Simulation summary

With r2SCAN+rVV10, we obtain for BiAlO3 [Cm] a cell volume per atom of 11.7 Å^3/atom.